protolysis transition state (TaI5 + HN(CH3)2 → Ta(N(CH3)2)I4 + HI, gas phase), singlet path, step 1 of 2 / ωB97X-D3(BJ) / H-I bond distance (bond that forms during the reaction): 2.24 Å / Mayer bond order of the H–I bond formed in the reaction: 0.42
cubic RuAl (space group Pm-3m), vacancy-mediated La diffusion, starting from La on Ru's site and a vacancy of Ru, whose lowest pair has La moved to Al's site, rich limits set by the pure elements or spontaneous vacancies, ignoring other compounds / PBEsol on r2SCAN geometries (remark: the same calculation in r2SCAN missed its lab check; an upper bound; diffusion in real samples may be far faster) / activation energy of diffusion with equilibrium vacancies, Ru-rich: 3.74 eV / activation energy of diffusion with equilibrium vacancies, Al-rich: 2.49 eV
bromine-doped γ-InSe, R3m, with Br substituting for 6.25% of the Se atoms (1.1×10²¹ /cm³), bulk layered crystal, periodic array of neutral dopants, site beside 3 In (in its layer's upper half, along z), at the undoped r2SCAN+rVV10 lattice, site symmetry 3m, no spin-orbit coupling / LAK on r2SCAN+rVV10 geometries (remark: not checked against measurements; another form is close in energy, and other methods may prefer it; its carriers are neither clearly free nor bound) / theoretical mean height above the valence band edge of the majority-spin impurity band in the forbidden gap: 1.00 eV / theoretical in-gap impurity band minimum above the VBM (majority spin): 0.56 eV / theoretical top of the majority-spin in-gap impurity band relative to the VBM: 1.17 eV / filling fraction of the dopant-induced majority-spin band in the gap: 99 % / Br-projected weight of the in-gap impurity band (majority spin): 10 % / projection of the spin-up (majority) in-gap impurity band onto the atoms adjacent to Br: 38 %
adsorbate-free GaAs(110), band of the antisymmetric C-H stretch of CH3 bonded to Si (6 modes per cell) at the reacting site after the step SiMe3(NMe2) → SiMe3* + NMe2*, 1.4 nm² cell / rev-vdW-DF2 (remark: not checked against measurements; the product may have lower forms) / IR intensity per cell from the dynamic dipole normal to the surface: 12 km/mol
P42/nmc tetragonal polymorph of ZrO2 with 1.56% of the anion sites substituted by N and 1.56% by Cl, stress-free, Zr32O62NCl cell / DFT (PBEsol) (remark: not checked against measurements; the tetragonal cell is distorted, and is tetragonal only on average) / ⟨ε_∞⟩: 5.60
gas-phase Ni(acac)2 + HCOOH ⟶ Ni(HCOO)(acac) + H(acac), Hacac: acetylacetone (enol), acac: acetylacetonate / r2SCAN-D4//ωB97X-D3(BJ) (remark: the same calculation in ωB97M-V missed its lab check on transition metals' reaction enthalpies; a ground state's spin is unsure) / reaction enthalpy ΔH_r (298 K): 31.9 kJ mol⁻¹
gaseous Ti(SH)2, name: bis(sulfanyl)titanium / binary-encounter-Bethe (BEB) theory on G0W0 levels//ωB97X-D3(BJ) (remark: not checked against measurements) / ⟨σ_ion v⟩ for Maxwellian electrons at kT_e = 2 eV: 7.6e-16 m³/s / ⟨σ_ion v⟩ for Maxwellian electrons at kT_e = 3 eV: 5.1e-15 m³/s / ⟨σ_ion v⟩ for Maxwellian electrons at kT_e = 5 eV: 2.7e-14 m³/s / ⟨σ_ion v⟩ for Maxwellian electrons at kT_e = 10 eV: 1.2e-13 m³/s
zb-ZnS(110), bare, etch step *ZnF + HF(g) → *ZnF-F + H (on 1 S) (HF splitting its H-F bond; once the site has reacted with 1 HF), 1.22 nm² cell / r2SCAN+rVV10 (remark: not checked against measurements) / adsorption energy before reaction (negative if bound): -1.31 eV / energy of reaction, separated reactants to product: -0.41 eV